Computed values

wurtzite GaN with Sr on 12.5% of the cation sites and Ge on 12.5% of the cation sites (stress-free, one quasi-random Ga36Sr6Ge6N48 cell) was studied in GGA-PBEsol (remark: not checked against measurements; the gap is narrow, which makes responses unsure), where its basal-plane static dielectric constant at fixed strain equals 11.89 and its κ33 (static, fixed strain) equals 12.77.

Within optB88-vdW//rev-vdW-DF2, the reaction PF* → F* + P* on Mo/N-terminated β-Mo2N(001) (remark: the same calculation in rev-vdW-DF2 missed its lab check; the saddle is mainly another motion than the bond's breaking) is found to have an Ea from the adsorbed reactant of 0.40 eV.